Simulation summary

DD-PBE0 on HSE06 geometries predicts that a defect pair of S replacing P and a missing Ga atom in 3C-gallium phosphide (charge -1, spin 1/2, about Cs symmetry, nucleus: Ga with 4 P at 2.37 to 2.41 Å, 2.37 Å from the atom with the most spin, mean of 2 alike) has a spin-up minus spin-down electron count in the atom's Voronoi cell of 0.026 electrons.
r2SCAN with half a core hole predicts that an O atom (neighbours Ga at 1.86 Å (which has 4 O), In at 2.08 Å (5 O), In at 2.09 Å (6 O)) in non-crystalline In–Ga–Zn oxide with [In]:[Ga]:[Zn] = 2:3:1 (quenched structure 5, no defects, broadening of 1 eV, energy axis shifted so the ZnO peak matches experiment) (remark: not checked against measurements; a learned potential made the glass) has a X-ray absorption cross-section σ at O K-edge peak 1 of 3 of 0.86 Mb, an O K-edge absorption cross section at the 2nd of 3 peaks of 1.12 Mb and an O K-edge XANES peak cross-section (peak 3 of 3) of 0.52 Mb.
ωB97M-V/C-PCM//B3LYP-D4 predicts that Si–N bond cleavage in Si(CH$_3$)(NH$_2$)$_2$-NHSiH$_3$ (SiCN cluster model) by HF with H$_3$PO$_4$ in aqueous solution (3 additional explicit water molecules, 1 M preassociated etchant, associative pathway) (remark: this method missed its lab check) has a ΔG(isolated reactants → Si–N cleavage TS4) at 25 °C of -51.0 kJ/mol and a Gibbs free energy change from the separated reactants to the product complex at 25 °C of -104.4 kJ/mol.
BEEF-vdW on rescaled rev-vdW-DF2 geometries predicts that F adsorbed on Mo(100) (F at 1.3 at./nm², strongest binding site) (remark: the same calculation in rev-vdW-DF2 missed its lab check on pure metals) has an E$_{ads}$ of F vs. HF(g) − ½ H$_2$(g), negative if exothermic of -1.66 eV.